DFT results

| compound | space group | method | minimum first-shell coordination distance d_min of Bi [Å] | longest Bi–neighbour distance in the first coordination sphere [Å] |
|---|---|---|---|---|
| perovskite SrBiO3 | - | DFT (r2SCAN) | 2.129 | 2.333 |
| LuBiO4 | P21/c, #14 | hybrid DFT (HSE06) | 2.035 | 2.124 |